{"compound": "hydroxylated β-Ga2O3(010), with 5.8 terminal OH and 5.8 bridging OH per nm²", "system": "band of the bend of OH bonded to two Ga (mixed with the bend of OH bonded to Ga; the 5th highest in wavenumber of 6 such; 5 modes per cell), 1.4 nm² cell", "method": "rev-vdW-DF2", "remark": "not checked against measurements", "absolute IR intensity A per cell (E-field perpendicular to the surface) [km/mol]": 32}
{"compound": "P21/c monoclinic phase of HfO2 with Er dopants at 18.8% of cation sites and charge-neutralizing O vacancies at 4.69% of sites", "system": "zero stress, one Hf26Er6O61 special quasirandom structure (SQS)", "method": "HSE06 on r2SCAN+rVV10 geometries", "remark": "not checked against measurements; the polar phase is strongly distorted; 4f levels left out", "highest occupied electronic level measured from that of the polar Pca2_1 structure, with energies lined up at the anions [eV]": -0.05, "conduction-band-minimum shift from the polar Pca21 phase's value, anion-aligned [eV]": -0.24}
{"compound": "reaction Ti(N(CH3)2)2Cl* → Ti(N(CH3)2)Cl* + N(CH3)2* on Al-terminated Al3Ti(110)", "method": "rev-vdW-DF2", "remark": "this method missed its lab check", "activation energy (E_a) relative to the adsorbed reactant state [eV]": 0.87}
{"compound": "amorphous InGaZnO4 of low density (4.75 g/cm³)", "system": "O atom (bonded to 1 Ga and 2 Zn; 2.62 Å from the defect) at an O vacancy (charge +2; the missing O was bonded to 2 In and 2 Zn; nearest metals Zn at 1.9 Å, Zn at 2.3 Å, In at 2.3 Å, In at 3.0 Å and Zn at 3.3 Å)", "method": "r2SCAN", "remark": "such values missed their lab check; a learned potential made the glass; the structure isn't a minimum in HSE06; includes a lasting rearrangement of the glass", "NQCC C_Q for ¹⁷O [MHz]": 5.55, "η_Q": 0.88}
{"compound": "Ti(OMe)4 adsorbed on hydroxylated α-Al2O3(0001), with 15.3 bridging OH per nm²", "system": "adsorbed as the whole molecule, 0.73 per square nanometre", "method": "HSE06-D3//r2SCAN+rVV10", "remark": "not checked against measurements; counts from the monomer, though the vapour can be largely dimers", "E_ads (negative for stable adsorption) [eV]": -1.44}
{"compound": "partially F-substituted Si(100)-(2×1) with one OH and one H per dimer and all OH on the same side of the row, 1.7 OH nm⁻² exchanged for F", "system": "reaction OH(surface) + HF(g) → F(surface) + H2O(g), simulation cell with a 1.18 nm² cross-section parallel to the surface", "method": "RPBE//r2SCAN+rVV10", "remark": "r2SCAN+rVV10 missed its lab check on metals", "coverage-averaged reaction energy, 0 → this coverage [eV]": -0.40, "mean reaction energy between 0.8 nm⁻² and this coverage [eV]": -0.40}
{"compound": "(101)-oriented α-cristobalite SiO2 with a single-silanol surface concentration of 4.9 × 10¹⁴ cm⁻²", "system": "C atom (in C4H11N2, which has no bond to the surface; bonded to 3 H and N; one of 2 alike) of reacted N,N'-dimethylacetamidine (turned into C4H11N2 (with H from the slab, with no bond to the surface)), θ = 0.61 nm⁻²", "method": "PBEsol ΔSCF on r2SCAN+rVV10 geometries", "remark": "its lab check passed, but had no case like this; other products may be lower", "binding energy E_b of the carbon 1s level with respect to the vacuum level of the surface without adsorbates (calibrated to one measured line) [eV]": 291.94}
{"compound": "bare tungsten(110)", "system": "reaction Hf(NMe2)4 → C8H23HfN4* + H* (by C-H scission; Hf(NMe2)4 = tetrakis(dimethylamido)hafnium) at a full inhibitor layer of methanethiol (bound by MeSH → CH3S* + ½ H2; 8.1 per nm²), less one molecule per cell,, at a gas pressure of 10 Pa, in a 1.48 nm² simulation cell", "method": "transition-state theory on r2SCAN+rVV10", "remark": "not checked against measurements; a product has no bond to the surface, and might desorb; an unconfirmed saddle; the reference layer relaxed to a lower form; with estimated vibrations", "log10 k_r (reverse reaction, k_r in s⁻¹) at 250 °C": -4.1}
{"compound": "3C-SiC", "system": "(v_C + v_Si) complex, 3C polytype, charge 0, spin 1, about C3v symmetry, nucleus: Si with 4 C at 1.83 to 1.91 Å, 1.83 Å from the atom with the most spin, mean of 6 alike", "method": "r2SCAN on HSE06 geometries", "remark": "the isotropic part lacks core polarization", "isotropic hyperfine constant a(²⁹Si) [MHz]": 10.1, "axial component b of the ²⁹Si hyperfine tensor (A∥ = a + 2b) [MHz]": -0.49}
{"compound": "CO* → C* + O* on Co/Si-terminated CoSi(100)", "method": "harmonic transition-state theory on r2SCAN+rVV10//rev-vdW-DF2", "remark": "the same calculation in rev-vdW-DF2 missed its lab check on barriers; the energy of spin polarization is rev-vdW-DF2's; the slab's lower magnetic state isn't used", "log10 of the rate constant of the forward reaction in s⁻¹ at 200 °C": -17.6, "log10 of the rate constant of the forward reaction in s⁻¹ at 300 °C": -12.5, "log10 of the rate constant of the forward reaction in s⁻¹ at 400 °C": -8.9, "log10 of the probability of reaction per surface impingement from the gas at 300 °C": -9.0}
{"compound": "substitutional Ni impurity at a lattice site 3.9 Å beneath the (100) surface of Pd", "method": "rev-vdW-DF2", "remark": "magnetic, but relaxed without spin", "Δz of Ni from the topmost clean-surface atoms (positive outward) [angstrom]": -3.90, "off-centre displacement of the nickel atom [angstrom]": 0.02, "shortest Ni–Pd distance [angstrom]": 2.72, "Bader effective charge of Ni [e]": 0.27, "largest host-lattice atomic displacement u_max [angstrom]": 0.06}
{"compound": "AlCl on Mo(321)", "method": "r2SCAN+rVV10//rev-vdW-DF2", "remark": "the same calculation in rev-vdW-DF2 missed its lab check", "adsorption energy (negative values indicate binding) [eV]": -4.20, "formation energy w.r.t. Al(s) + HCl(g) + H2(g) [eV]": -3.43}
{"compound": "gaseous Sc(OMe)2⁻", "system": "anion of: dimethoxoscandium", "method": "ωB97M-V//ωB97X-D3(BJ)", "spin multiplicity of the lowest electronic state": 1}
{"compound": "one platinum atom on an unsupported 1H-WSe2 monolayer with two neighbouring selenium vacancies on the upper side", "method": "RPBE on r2SCAN+rVV10 geometries", "remark": "not checked against measurements; the path crosses beside the opening", "energy barrier for penetration through the sheet from above, measured from the landing site [eV]": 4.24, "through-sheet diffusion barrier from below, starting at the landing site [eV]": 1.32}
{"compound": "baddeleyite-type HfO2", "system": "Cu_i center, charge +2, spin 1/2, about Ci symmetry, nucleus: O with 1 Cu at 1.90 Å and 3 Hf at 2.14 to 2.20 Å, 1.9 Å from the atom with the most spin, mean of 2 alike", "method": "HSE06", "¹⁷O A_iso [MHz]": -32.4, "anisotropic ¹⁷O hyperfine coupling constant b (A∥ = a + 2b) [MHz]": -16.6, "quadrupolar coupling constant χ of oxygen-17 [MHz]": -3.29, "quadrupolar asymmetry parameter η_Q": 0.48, "atomic spin population (Voronoi partitioning) [electrons]": 0.090, "spin-up minus spin-down s occupation in the atom's PAW sphere [electrons]": 0.004}
{"compound": "the aqueous conversion of [CoCl4(OH)]²⁻ (trigonal bipyramidal, quintet) to [CoCl4(OH)(H2O)]²⁻ (octahedral, singlet)", "system": "balanced by liquid water", "method": "LC-ωPBE-D3(BJ)/SMD//B3LYP-D4 with no outer waters", "remark": "not checked against measurements", "standard-state Gibbs free energy change (25 °C) [kJ mol⁻¹]": 44.6}
{"compound": "monoclinic ZrO2", "space_group": "P2_1/c", "system": "Mn_i center", "method": "HSE06", "remark": "a lower state may be missing; this method missed its lab check on levels", "ZPL energy for electron capture by the +3 charge state [eV]": 2.95, "reorganization energy for electron capture by the q = +3 defect [eV]": 1.12, "average phonon energy for electron capture in charge state +3 [meV]": 63, "Huang–Rhys factor S (lower bound, electron capture, q = +3)": 17.8, "classical CC-diagram barrier to nonradiative electron trapping by a defect of charge +3 [eV]": 0.75, "luminescence band maximum for radiative capture of an electron by the defect with charge +3 [eV]": 1.83}
{"compound": "interstitial hydrogen in amorphous indium gallium zinc oxide (In:Ga:Zn = 1:2:1)", "system": "E_F at CBM, ½H2 as reference state, 171-atom structure no. 1", "method": "HSE06", "remark": "a learned potential made the glass; not checked against measurements", "ΔE_f of the most stable configuration among the sites, q = +1 [eV]": -0.83, "formation energy at the most stable site in charge state -1 (hydride only at charge -1) [eV]": 0.44}
{"compound": "amorphous gallium zinc oxide with an atomic Ga:Zn ratio of 1:2", "system": "O atom (bonded to 1 Ga and 2 Zn at 1.79 to 1.97 Å), pristine structure from quench run 2", "method": "r2SCAN", "remark": "such values missed their lab check; a learned potential made the glass", "NQCC C_Q for ¹⁷O [MHz]": 4.08, "η_Q": 0.45}
{"compound": "amorphous multicomponent oxide with In, Ga and Zn cations in a mole ratio of 1:4:1", "system": "O atom (bonded to 1 In and 2 Ga; 3.20 Å from the defect) at an O vacancy (charge 0; the missing O was bonded to 3 Ga; nearest metals Ga at 1.5 Å, Ga at 1.7 Å, Ga at 2.3 Å, Ga at 3.1 Å and Zn at 3.1 Å)", "method": "HSE06 on r2SCAN geometries", "remark": "such values missed their lab check; a learned potential made the glass", "NQCC C_Q for ¹⁷O [MHz]": 6.22}
{"compound": "bond-breaking step that turns adsorbed CH3C(CH)OH into adsorbed CH3C(CH)O plus hydrogen adatom on Al/Co-terminated CoAl(110)", "method": "rev-vdW-DF2", "remark": "this method missed its lab check", "activation energy (E_a) relative to the adsorbed reactant state [eV]": 0.42}
{"compound": "gaseous sulfur tetrafluoride (SF4)", "system": "F atom (bonded to S; F-S 1.66 Å; one of 2 alike), molecule in vacuo", "method": "r2SCAN ΔSCF on r2SCAN+rVV10 geometries", "F 1s binding energy (referenced to the vacuum level, calibrated to one measured line) [eV]": 692.80, "F 1s core-level shift (CLS) from the line of F bound to H in gas-phase HF [eV]": -1.51, "initial-state component of the F 1s binding energy shift with respect to F bound to H in gaseous HF [eV]": 0.58, "final-state effect on the F 1s core-electron binding energy shift from F bonded to H in gaseous HF [eV]": -2.09}
{"compound": "bare Ru(0001)", "system": "reaction [C5H5N]* + Ru(tmm)(CO)3 → [C5H5N]Ru(tmm)(CO)2* + CO (Ru(tmm)(CO)3 = tricarbonyl(trimethylenemethane)ruthenium) at a full inhibitor layer of pyridine (bound by pyridine → pyridine*; 2.5 per nm²), 1.57 nm² cell", "method": "rev-vdW-DF2//r2SCAN+rVV10", "remark": "not checked against measurements; an unconfirmed saddle", "transition-state energy relative to the separated reactants [eV]": 1.24, "E_TS − E_IS, with the adsorbed state as initial state (IS) [eV]": 1.78}
{"compound": "vacancy-compensated Ni-doped Pca2₁ ZrO2, Ni on 3.12% of cation sites and vacancies on 1.56% of O sites", "system": "zero pressure, single Zr31NiO63 SQS realization, uniform (no nucleation or domain walls) switching through the tetragonal phase", "method": "HSE06 on r2SCAN+rVV10 geometries", "computed bandgap energy (at the transition state) [eV]": 4.61}